1. CoFeF4 [P2_1/c]: r²SCAN+U avg. Bader charge (Co) 1.56 e, avg. Bader charge (Fe) 1.61 e, avg. Bader charge (F) -0.79 e
2. Ag2CuAlS4 [I-4]: r²SCAN avg. Bader charge (Ag) 0.50 e, avg. Bader charge (Cu) 0.67 e, avg. Bader charge (Al) 2.33 e, avg. Bader charge (S) -1.00 e
3. Sr2BN2H [Pnma]: r²SCAN avg. Bader charge (Sr) 1.54 e, avg. Bader charge (B) 2.07 e, avg. Bader charge (N) -2.20 e, avg. Bader charge (H) -0.76 e
4. Na4PuMo4O16 [I4_1/a]: r²SCAN+U avg. Bader charge (Na) 0.90 e, avg. Bader charge (Pu) 2.65 e, avg. Bader charge (Mo) 2.77 e, avg. Bader charge (O) -1.08 e
5. Fr2RbAsF6 [Fm-3m]: r²SCAN avg. Bader charge (Fr) 0.94 e, avg. Bader charge (Rb) 0.90 e, avg. Bader charge (As) 2.01 e, avg. Bader charge (F) -0.80 e
6. SrCa2Ag [P4mm]: r²SCAN avg. Bader charge (Sr) 1.09 e, avg. Bader charge (Ca) 0.35 e, avg. Bader charge (Ag) -1.80 e
7. ScCoAl [Amm2]: r²SCAN avg. Bader charge (Sc) 1.45 e, avg. Bader charge (Co) -1.47 e, avg. Bader charge (Al) 0.02 e
8. C12H14N10O [P-1]: r²SCAN+rVV10 avg. Bader charge (C) 0.75 e, avg. Bader charge (H) 0.38 e, avg. Bader charge (O) -1.24 e, avg. Bader charge (N) -1.31 e
9. ScMn2Ni9 [P4/mmm]: r²SCAN avg. Bader charge (Sc) 1.50 e, avg. Bader charge (Mn) 0.68 e, avg. Bader charge (Ni) -0.32 e
10. HgSbAs [R3m]: r²SCAN+rVV10 avg. Bader charge (Hg) -0.02 e, avg. Bader charge (Sb) 0.37 e, avg. Bader charge (As) -0.34 e
11. MgRh4In3 [I4/mmm]: r²SCAN avg. Bader charge (Mg) 1.61 e, avg. Bader charge (Rh) -0.87 e, avg. Bader charge (In) 0.63 e
12. K3AgCo2Cl8 [P-3m1]: r²SCAN+U+rVV10 avg. Bader charge (K) 0.89 e, avg. Bader charge (Ag) 0.65 e, avg. Bader charge (Co) 1.21 e, avg. Bader charge (Cl) -0.72 e